According to r2SCAN+SOC, a neutral gold vacancy defect (next to 8 Au, 1 Ba and 5 Pd) in BaPd$_{5}$Au$_{7}$ (No. 5) (26-atom cell, μ$_{i}$ = μ$_{i}$(pure element)) (remark: doubtful: it includes the strain energy of another functional's geometry) has a defect formation enthalpy ΔH$_{f}$ of 0.82 eV.

According to r2SCAN+D3(BJ), the (100) surface of Y-Cu-Bi compound YCuBi2 (P4/nmm, No. 129) (d_slab = 9.0 Å) has an E$_{vac}$ − E$_{F}$ of 3.94 eV.